[DFT-r2SCAN] low-density a-InGaZnO4 model with ρ = 4.75 g·cm⁻³, Zn atom (with a share of the trapped electrons; neighbours O at 1.96, 2.05 and 2.05 Å; nearest metal In at 2.70 Å; 3.64 Å from the defect) at interstitial H (charge -1; as a hydroxyl; nearest metals Zn at 2.5 Å, In at 2.9 Å, Ga at 3.3 Å, Ga at 3.4 Å and Zn at 3.6 Å) (remark: not checked against measurements; a learned potential made the glass; it may ionize in a larger cell; metals trap two of the electrons, and in HSE06 such forms are almost never as stable as charge +1; without the cell's charged background, about 0.2 eV higher per unit of positive charge; with the core hole its sign may differ): initial-state ΔBE(Zn 1s) vs. the Zn mean in the defect-free film = 0.55 eV, Zn 1s binding energy shift without final-state effects, relative to the same atom in the absence of the defect = 0.82 eV